First-principles data

Zn₃PBrI₂ in Pm, monoclinic, V_I× (2-fold site), 28-atom supercell, referenced to the pure elements / r²SCAN+D3(BJ)-ATM / energy of formation 3.4 eV
Zn₅CdMg₂O₈ in R3m, rhombohedral, Cdᵢ×, 48-atom supercell, referenced to the pure elements / HSE06 / energy of formation 3.9 eV
La₃MgO in Pm3̄m, cubic, V_O×, 40-atom supercell, referenced to the pure elements / HSE06 (remark: doubtful: it includes the strain energy of another functional's geometry) / energy of formation 6.8 eV
MoHfN₂ in P6̄m2, hexagonal, Moᵢ×, 32-atom supercell, referenced to the pure elements / PBEsol / energy of formation 4.4 eV
Al₂Au₂Sr in P4/nmm, tetragonal, Al_Au× (5-fold site), 40-atom supercell, referenced to the pure elements / PET-OMAD-S (machine-learned potential) / energy of formation 1.2 eV
Al₈PAs₃Sb₄ in Pm, monoclinic, V_Sb× (site 4 of 4), 32-atom supercell, referenced to the pure elements / vdW-DF-cx (remark: doubtful: it includes the strain energy of another functional's geometry) / energy of formation 2.8 eV
Ba2LaRuO6 in P-1, neutral O vacancy (site 3 of 3), 30-atom cell, from the pure elements / HSE06 (remark: not the ground state; doubtful: it includes the strain energy of another functional's geometry) / energy of formation 4.1 eV
Hf6CN in P-31c, neutral C interstitial, 32-atom cell, from the pure elements / HSE06 (remark: doubtful: it includes the strain energy of another functional's geometry) / energy of formation -1.5 eV
ZnRh₅Sc₂B₂ in P4/mbm, tetragonal, Rh_Zn×, 40-atom supercell, referenced to the pure elements / r²SCAN / energy of formation 2.0 eV
Hf3Co in Cmcm, neutral Hf vacancy (15-fold site), 24-atom cell, Co-rich / MACE-MPA-0 (machine-learned potential) / energy of formation 2.7 eV
Rh₁₂Ce₄Si in Im3̄m, cubic, V_Rh× (9-fold site), 34-atom supercell, referenced to the pure elements / r²SCAN / energy of formation 0.8 eV
Cu₂Zr₂GeSiSb₂ in P4̄m2, tetragonal, Cu_Zr×, 32-atom supercell, referenced to the pure elements / r²SCAN / energy of formation 3.4 eV
MoWAs₂Br₂ in P3m1, trigonal, V_As× (next to 3 Mo), 24-atom supercell, referenced to the pure elements / r²SCAN+D3(BJ) / energy of formation 2.7 eV
Si₅C₇ in Pmm2, orthorhombic, Si_C× (site 6 of 7), Si-rich limit, 48-atom supercell / r²SCAN+D3(BJ) / energy of formation 1.6 eV
Pt₅Y₂Si₂ in P4/mmm, tetragonal, V_Y× (12-fold site), 36-atom supercell, referenced to the pure elements / HSE06 (remark: doubtful: it includes the strain energy of another functional's geometry) / energy of formation 5.2 eV
Bi₃ScBa₄O₁₂ in Im3̄m, cubic, V_O× (next to 2 Bi), 40-atom supercell, referenced to the pure elements / HSE06 (remark: doubtful: it includes the strain energy of another functional's geometry) / energy of formation 1.1 eV